Calculated properties

Crystal; System; Method; Remark; Result
reaction Ni(iPr-dad)* → Ni(CH3CH(CH2)NCHCHNCH(CH3)CH3)* + H* on Ni-terminated δ-Ni2Si(100) (axes b < a < c); iPr-dad: 1,4-diisopropyl-1,4-diazabutadiene; harmonic transition-state theory on r2SCAN+rVV10//rev-vdW-DF2; the same calculation in rev-vdW-DF2 missed its lab check on barriers; "decadic logarithm of the forward rate coefficient in s⁻¹ at 200 °C 1.9; decadic logarithm of the forward rate coefficient in s⁻¹ at 300 °C 3.7; decadic logarithm of the forward rate coefficient in s⁻¹ at 400 °C 5.1; base-10 logarithm of the per-site reverse rate constant in s⁻¹ at 300 °C and unit coverages 8.2"
the reaction SiHCl* → SiH* + Cl* on Si-terminated ZrSi2(021) (axes c < a < b); -; harmonic transition-state theory on r2SCAN+rVV10//rev-vdW-DF2; the same calculation in rev-vdW-DF2 missed its lab check on barriers; "decadic logarithm of the forward rate coefficient in s⁻¹ at 200 °C 7.5; decadic logarithm of the forward rate coefficient in s⁻¹ at 300 °C 8.4; decadic logarithm of the forward rate coefficient in s⁻¹ at 400 °C 9.0; base-10 logarithm of the per-site reverse rate constant in s⁻¹ at 300 °C and unit coverages 0.9"
reaction Ru(dmbd)* → Ru(CH3C(CH)C(CH2)CH3)* + H* on Ru(10-11); dmbd: 2,3-dimethylbutadiene; harmonic transition-state theory on optB88-vdW//rev-vdW-DF2; the same calculation in rev-vdW-DF2 missed its lab check on barriers; "decadic logarithm of the forward rate coefficient in s⁻¹ at 200 °C 8.1; decadic logarithm of the forward rate coefficient in s⁻¹ at 300 °C 8.9; decadic logarithm of the forward rate coefficient in s⁻¹ at 400 °C 9.5; base-10 logarithm of the per-site reverse rate constant in s⁻¹ at 300 °C and unit coverages 5.9"
RhCl(CO)2* + H* → Rh(CO)2* + HCl* on Rh(111) predosed to 11.9 H per nm²; periodic surface cell of 1.01 square nanometres; harmonic transition-state theory on r2SCAN+rVV10//rev-vdW-DF2; "the same calculation in rev-vdW-DF2 missed its lab check on clean surfaces' barriers; no saddle was found on the path; the slab's lower magnetic state isn't used; may be too fast, as any rise to the separated fragments isn't counted"; "log10 k_fwd (s⁻¹ per site, unit coverages) at 200 °C -2.2; log10 k_fwd (s⁻¹ per site, unit coverages) at 300 °C 1.1; log10 k_fwd (s⁻¹ per site, unit coverages) at 400 °C 3.4"
formation of HF* and Al* from AlF* and H* on the Al-terminated Al3Ti (110) facet; -; harmonic transition-state theory on optB88-vdW//rev-vdW-DF2; "the same calculation in rev-vdW-DF2 missed its lab check on barriers; a lower path, on which other bonds change too, may exist"; "log10 k_fwd (s⁻¹ per site, unit coverages) at 200 °C -9.4; log10 k_fwd (s⁻¹ per site, unit coverages) at 300 °C -5.5; log10 k_fwd (s⁻¹ per site, unit coverages) at 400 °C -2.7; base-10 logarithm of the per-site reverse rate constant in s⁻¹ at 300 °C and unit coverages 9.0"
bond-breaking step that turns adsorbed AlClI3 into adsorbed AlClI2 plus iodine adatom on Al/Ir-terminated IrAl(110); -; harmonic transition-state theory on r2SCAN+rVV10//rev-vdW-DF2; "the same calculation in rev-vdW-DF2 missed its lab check on barriers; a bond is so stretched that an adsorbate may be little more than its pieces; the saddle has no imaginary mode on a rigid slab; further bonds break past the saddle"; "decadic logarithm of the forward rate coefficient in s⁻¹ at 200 °C 11.7; decadic logarithm of the forward rate coefficient in s⁻¹ at 300 °C 11.8; decadic logarithm of the forward rate coefficient in s⁻¹ at 400 °C 11.9"
the reaction SiH3N(CH3)2* → SiH2N(CH3)2* + H* on Ni/Si-terminated NiSi(111) precovered with 1.7 CH2CHCH2 per nm²; 1.16 nm² cell; harmonic transition-state theory on r2SCAN+rVV10//rev-vdW-DF2; "the same calculation in rev-vdW-DF2 missed its lab check on clean surfaces' barriers; an adsorbed state may be short-lived; may be too fast, as any rise to the separated fragments isn't counted"; "decadic logarithm of the forward rate coefficient in s⁻¹ at 200 °C 12.9; decadic logarithm of the forward rate coefficient in s⁻¹ at 300 °C 13.0; decadic logarithm of the forward rate coefficient in s⁻¹ at 400 °C 13.1"
SiBr2(CH3)2(ads) → SiBr2CH3(ads) + CH3(ads) on Mo(110); -; harmonic transition-state theory on r2SCAN+rVV10//rev-vdW-DF2; "the same calculation in rev-vdW-DF2 missed its lab check on barriers; the path may rise further; only an estimate, as no saddle converged; further bonds break past the saddle"; "decadic logarithm of the forward rate coefficient in s⁻¹ at 200 °C 11.0; decadic logarithm of the forward rate coefficient in s⁻¹ at 300 °C 11.2; decadic logarithm of the forward rate coefficient in s⁻¹ at 400 °C 11.4; base-10 logarithm of the per-site reverse rate constant in s⁻¹ at 300 °C and unit coverages 9.5; reactive sticking coefficient at 300 °C (log10) 0.0"
TaCl2* + NH2* formation from Ta(NH2)Cl2* on the (10-11) plane of ε-TaN with a terminating N layer; -; harmonic transition-state theory on r2SCAN+rVV10//rev-vdW-DF2; the same calculation in rev-vdW-DF2 missed its lab check on barriers; "decadic logarithm of the forward rate coefficient in s⁻¹ at 200 °C 5.4; decadic logarithm of the forward rate coefficient in s⁻¹ at 300 °C 6.8; decadic logarithm of the forward rate coefficient in s⁻¹ at 400 °C 7.8; base-10 logarithm of the per-site reverse rate constant in s⁻¹ at 300 °C and unit coverages 3.8"
reaction HCl* → Cl* + H* on Mo/N-terminated β-Mo2N(001); -; harmonic transition-state theory on optB88-vdW//rev-vdW-DF2; the same calculation in rev-vdW-DF2 missed its lab check on barriers; "decadic logarithm of the forward rate coefficient in s⁻¹ at 200 °C 11.4; decadic logarithm of the forward rate coefficient in s⁻¹ at 300 °C 11.4; decadic logarithm of the forward rate coefficient in s⁻¹ at 400 °C 11.5; base-10 logarithm of the per-site reverse rate constant in s⁻¹ at 300 °C and unit coverages -5.0; reactive sticking coefficient at 300 °C (log10) 0.0"
surface reaction CCHCHCHC_ads → CHCHC_ads + CHC_ads on NiSi2(111), Si termination; -; harmonic transition-state theory on rev-vdW-DF2; "this method missed its lab check on barriers; the surface itself rearranges"; "decadic logarithm of the forward rate coefficient in s⁻¹ at 200 °C 0.8; decadic logarithm of the forward rate coefficient in s⁻¹ at 300 °C 2.9; decadic logarithm of the forward rate coefficient in s⁻¹ at 400 °C 4.4"
reaction CuCl* + BH2* → Cu* + BH2Cl* on Cu(111); -; harmonic transition-state theory on rev-vdW-DF2; "this method missed its lab check on barriers; the saddle is only one stage's, and another may be higher; DFT didn't follow the whole path"; "log10 k_fwd (s⁻¹ per site, unit coverages) at 200 °C 11.1; log10 k_fwd (s⁻¹ per site, unit coverages) at 300 °C 11.3; log10 k_fwd (s⁻¹ per site, unit coverages) at 400 °C 11.5; base-10 logarithm of the per-site reverse rate constant in s⁻¹ at 300 °C and unit coverages 11.7"
dissociation of adsorbed cyclo[CH(SiH)CHCHCHCH] into cyclo[CH(Si)CHCHCHCH]* and H* on Co/Si-terminated CoSi(100); -; harmonic transition-state theory on RPBE//rev-vdW-DF2; -; "decadic logarithm of the forward rate coefficient in s⁻¹ at 200 °C 10.4; decadic logarithm of the forward rate coefficient in s⁻¹ at 300 °C 11.0; decadic logarithm of the forward rate coefficient in s⁻¹ at 400 °C 11.4"
step Al(CH3)3Cl* + Cu* → Al(CH3)2Cl* + Cu(CH3)* on the Al-terminated (001) facet of the θ phase of CuAl2; -; harmonic transition-state theory on rev-vdW-DF2; "this method missed its lab check on barriers; the surface itself rearranges; the saddle is only one stage's, and another may be higher; DFT didn't follow the whole path"; "log10 k_fwd (s⁻¹ per site, unit coverages) at 200 °C 10.0; log10 k_fwd (s⁻¹ per site, unit coverages) at 300 °C 10.6; log10 k_fwd (s⁻¹ per site, unit coverages) at 400 °C 11.0"
reaction of SiH4* with Cl* to form SiH3* and HCl* on Si-terminated C49-TiSi2(021) (cell with a < c < b); -; harmonic transition-state theory on RPBE//rev-vdW-DF2; DFT didn't follow the whole path; "log10 k_fwd (s⁻¹ per site, unit coverages) at 200 °C 4.0; log10 k_fwd (s⁻¹ per site, unit coverages) at 300 °C 5.5; log10 k_fwd (s⁻¹ per site, unit coverages) at 400 °C 6.5; base-10 logarithm of the per-site reverse rate constant in s⁻¹ at 300 °C and unit coverages 7.1"
MoOBr3* → MoBr3* + O* on the Mo/Si-terminated (110) surface of tetragonal MoSi2; -; harmonic transition-state theory on RPBE//rev-vdW-DF2; no saddle, as the path falls straight to the products; "decadic logarithm of the forward rate coefficient in s⁻¹ at 200 °C 4.7; decadic logarithm of the forward rate coefficient in s⁻¹ at 300 °C 6.0; decadic logarithm of the forward rate coefficient in s⁻¹ at 400 °C 7.0; base-10 logarithm of the per-site reverse rate constant in s⁻¹ at 300 °C and unit coverages 8.1"
COOH(ads) → CO(ads) + OH(ads) on Ni(111); -; harmonic transition-state theory on optB88-vdW//rev-vdW-DF2; the same calculation in rev-vdW-DF2 missed its lab check on barriers; "decadic logarithm of the forward rate coefficient in s⁻¹ at 200 °C 9.8; decadic logarithm of the forward rate coefficient in s⁻¹ at 300 °C 10.4; decadic logarithm of the forward rate coefficient in s⁻¹ at 400 °C 10.9; base-10 logarithm of the per-site reverse rate constant in s⁻¹ at 300 °C and unit coverages 0.5"
Al(N(CH3)2)2F* dissociation to Al(N(CH3)2)F* + N(CH3)2* on the Al/Rh termination of RhAl(110); -; harmonic transition-state theory on rev-vdW-DF2; this method missed its lab check on barriers; "decadic logarithm of the forward rate coefficient in s⁻¹ at 200 °C 6.4; decadic logarithm of the forward rate coefficient in s⁻¹ at 300 °C 7.7; decadic logarithm of the forward rate coefficient in s⁻¹ at 400 °C 8.5; base-10 logarithm of the per-site reverse rate constant in s⁻¹ at 300 °C and unit coverages 8.5; reactive sticking coefficient at 300 °C (log10) 0.0"
reaction Mo((CH3)3CN)(N(CH3)2)* → Mo(N(CH3)2)* + (CH3)3CN* on Si-terminated Mo5Si3(110); -; harmonic transition-state theory on rev-vdW-DF2; "this method missed its lab check on barriers; a ligand is bound by another atom than usual; no saddle was found on the path"; "decadic logarithm of the forward rate coefficient in s⁻¹ at 200 °C 10.4; decadic logarithm of the forward rate coefficient in s⁻¹ at 300 °C 11.4; decadic logarithm of the forward rate coefficient in s⁻¹ at 400 °C 12.0"
the reaction SiH2I* → SiH2* + I* on Si-terminated PtSi(011) (axes b < a < c); -; harmonic transition-state theory on rev-vdW-DF2; this method missed its lab check on barriers; "decadic logarithm of the forward rate coefficient in s⁻¹ at 200 °C 10.4; decadic logarithm of the forward rate coefficient in s⁻¹ at 300 °C 10.7; decadic logarithm of the forward rate coefficient in s⁻¹ at 400 °C 11.0; base-10 logarithm of the per-site reverse rate constant in s⁻¹ at 300 °C and unit coverages 8.0"
SiH2Cl(ads) → SiH2(ads) + Cl(ads) on the W(110) surface; -; harmonic transition-state theory on optB88-vdW//rev-vdW-DF2; the same calculation in rev-vdW-DF2 missed its lab check on barriers; "decadic logarithm of the forward rate coefficient in s⁻¹ at 200 °C 9.9; decadic logarithm of the forward rate coefficient in s⁻¹ at 300 °C 10.5; decadic logarithm of the forward rate coefficient in s⁻¹ at 400 °C 10.8; base-10 logarithm of the per-site reverse rate constant in s⁻¹ at 300 °C and unit coverages 3.3"
CH2CNHCH2(ads) → CH2CNHCH(ads) + H(ads) on the Co(0001) surface; -; harmonic transition-state theory on rev-vdW-DF2; this method missed its lab check on barriers; "decadic logarithm of the forward rate coefficient in s⁻¹ at 200 °C 9.9; decadic logarithm of the forward rate coefficient in s⁻¹ at 300 °C 10.5; decadic logarithm of the forward rate coefficient in s⁻¹ at 400 °C 10.9; base-10 logarithm of the per-site reverse rate constant in s⁻¹ at 300 °C and unit coverages 8.7"
dissociation of adsorbed SiFN(CH3)2 into SiN(CH3)2* and F* on Si-terminated Mo3Si(110); -; harmonic transition-state theory on rev-vdW-DF2; this method missed its lab check on barriers; "decadic logarithm of the forward rate coefficient in s⁻¹ at 200 °C 5.0; decadic logarithm of the forward rate coefficient in s⁻¹ at 300 °C 6.4; decadic logarithm of the forward rate coefficient in s⁻¹ at 400 °C 7.4; base-10 logarithm of the per-site reverse rate constant in s⁻¹ at 300 °C and unit coverages 9.1"
AlH3Cl(ads) → AlH3(ads) + Cl(ads) on the Ir(111) surface; -; harmonic transition-state theory on optB88-vdW//rev-vdW-DF2; "the same calculation in rev-vdW-DF2 missed its lab check on barriers; a bond is so stretched that an adsorbate may be little more than its pieces; the barrier may be far too high, as the path may not begin at the reactant's lowest pose"; "decadic logarithm of the forward rate coefficient in s⁻¹ at 200 °C -0.7; decadic logarithm of the forward rate coefficient in s⁻¹ at 300 °C 1.6; decadic logarithm of the forward rate coefficient in s⁻¹ at 400 °C 3.2; base-10 logarithm of the per-site reverse rate constant in s⁻¹ at 300 °C and unit coverages 10.9"
reaction SiBr* + H* → HBr* + Si* on Si-terminated TiSi(210) (axes b < c < a); -; harmonic transition-state theory on r2SCAN+rVV10//rev-vdW-DF2; "the same calculation in rev-vdW-DF2 missed its lab check on barriers; only an estimate, as no saddle converged"; "log10 k_fwd (s⁻¹ per site, unit coverages) at 200 °C 1.8; log10 k_fwd (s⁻¹ per site, unit coverages) at 300 °C 3.9; log10 k_fwd (s⁻¹ per site, unit coverages) at 400 °C 5.4; base-10 logarithm of the per-site reverse rate constant in s⁻¹ at 300 °C and unit coverages 11.6"
formation of TiI3* and C2H6* from Ti(C2H5)I3* and H* on Al-terminated γ-TiAl(110); -; harmonic transition-state theory on r2SCAN+rVV10//rev-vdW-DF2; "the same calculation in rev-vdW-DF2 missed its lab check on barriers; a much lower path may exist; the slab's lower magnetic state isn't used"; "log10 k_fwd (s⁻¹ per site, unit coverages) at 200 °C -2.6; log10 k_fwd (s⁻¹ per site, unit coverages) at 300 °C 0.2; log10 k_fwd (s⁻¹ per site, unit coverages) at 400 °C 2.2; base-10 logarithm of the per-site reverse rate constant in s⁻¹ at 300 °C and unit coverages -1.5"
dissociation of adsorbed cyclo[CH(SiI)CHCHCHCH] into adsorbed Cp and adsorbed SiI on Ru/Si-terminated CsCl-type RuSi(110); -; harmonic transition-state theory on RPBE//rev-vdW-DF2; -; "decadic logarithm of the forward rate coefficient in s⁻¹ at 200 °C 5.5; decadic logarithm of the forward rate coefficient in s⁻¹ at 300 °C 6.8; decadic logarithm of the forward rate coefficient in s⁻¹ at 400 °C 7.8; base-10 logarithm of the per-site reverse rate constant in s⁻¹ at 300 °C and unit coverages 9.5"
adsorbed HF splitting into F* and H* on Si-terminated MnP-type RhSi(011) (cell axes ordered b < a < c); -; harmonic transition-state theory on rev-vdW-DF2; this method missed its lab check on barriers; "decadic logarithm of the forward rate coefficient in s⁻¹ at 200 °C 11.1; decadic logarithm of the forward rate coefficient in s⁻¹ at 300 °C 11.1; decadic logarithm of the forward rate coefficient in s⁻¹ at 400 °C 11.1; base-10 logarithm of the per-site reverse rate constant in s⁻¹ at 300 °C and unit coverages -1.4; reactive sticking coefficient at 300 °C (log10) -0.4"
C–H bond cleavage in adsorbed cyclopentadiene to give adsorbed Cp and H on Co/Si-terminated CoSi2(110); -; harmonic transition-state theory on rev-vdW-DF2; this method missed its lab check on barriers; "decadic logarithm of the forward rate coefficient in s⁻¹ at 200 °C 4.9; decadic logarithm of the forward rate coefficient in s⁻¹ at 300 °C 6.3; decadic logarithm of the forward rate coefficient in s⁻¹ at 400 °C 7.3; base-10 logarithm of the per-site reverse rate constant in s⁻¹ at 300 °C and unit coverages 7.5; reactive sticking coefficient at 300 °C (log10) 0.0"
bond-breaking step that turns adsorbed CH2C into adsorbed CHC plus hydrogen adatom on Al/Sc-terminated Al3Sc(111); -; harmonic transition-state theory on optB88-vdW//rev-vdW-DF2; the same calculation in rev-vdW-DF2 missed its lab check on barriers; "decadic logarithm of the forward rate coefficient in s⁻¹ at 200 °C 3.3; decadic logarithm of the forward rate coefficient in s⁻¹ at 300 °C 5.0; decadic logarithm of the forward rate coefficient in s⁻¹ at 400 °C 6.2; base-10 logarithm of the per-site reverse rate constant in s⁻¹ at 300 °C and unit coverages 5.9"
hydrogen transfer from CH3CCH* to the Sc/Si-terminated ScSi(010) surface (c < a < b axis convention) to give CH3CC* and H*; -; harmonic transition-state theory on r2SCAN+rVV10//rev-vdW-DF2; the same calculation in rev-vdW-DF2 missed its lab check on barriers; "decadic logarithm of the forward rate coefficient in s⁻¹ at 200 °C 6.7; decadic logarithm of the forward rate coefficient in s⁻¹ at 300 °C 8.0; decadic logarithm of the forward rate coefficient in s⁻¹ at 400 °C 9.0; base-10 logarithm of the per-site reverse rate constant in s⁻¹ at 300 °C and unit coverages 5.6; reactive sticking coefficient at 300 °C (log10) 0.0"
decomposition of adsorbed CNH2 to adsorbed NH2 and adsorbed atomic carbon on Hf/N-terminated HfN(100); -; harmonic transition-state theory on RPBE//rev-vdW-DF2; the program warned about an electronic state; "decadic logarithm of the forward rate coefficient in s⁻¹ at 200 °C 8.9; decadic logarithm of the forward rate coefficient in s⁻¹ at 300 °C 9.7; decadic logarithm of the forward rate coefficient in s⁻¹ at 400 °C 10.2; base-10 logarithm of the per-site reverse rate constant in s⁻¹ at 300 °C and unit coverages 0.8"